According to ωB97M(2) with measured sublimation enthalpies, the reaction RuCp2(g) + 1/3 (CH3)3CNH2(g) → Ru(s) + 2 CpH(g) + 1/3 CH3CCH(g) + 1/3 HCN(g) (remark: the same calculation in ωB97M-V missed its lab check) has a reaction enthalpy at 298 K of 2.44 eV.

At the ωB97M(2) with measured sublimation enthalpies level, the reaction Mo((CH3)3CN)2(N(CH3)2)2(g) + 6 N2H4(g) → Mo(s) + 12 HCN(g) + 21 H2(g) + 2 N2(g) (remark: the same calculation in ωB97M-V missed its lab check) shows a reaction enthalpy at 298 K of 12.36 eV.

At the ωB97M-V with measured sublimation enthalpies level, the reaction 3 Al(CH3)3(g) + 1/2 [RhCl3]2(g) + 3/2 H2(g) → Rh(s) + 3 Al(CH3)2Cl(g) + 3 CH4(g) (remark: this method missed its lab check) shows a reaction enthalpy at 298 K of -7.96 eV.